Calculated properties

Ga on As's site near the interface of Al2O3 on cation-terminated In0.5Ga0.5As(001), 7.9 Å into the In0.5Ga0.5As from interface 2, the lower cation-terminated (001) face of In0.5Ga0.5As against Al2O3, at a site bonded to 2 Ga + 2 In by TASK (remark: one site in one model; one charge is only metastable; not converged with the cell's size; the same calculation in HSE06 missed its lab check) => transition level above valence band of In0.5Ga0.5As (+2/+1) -0.53 eV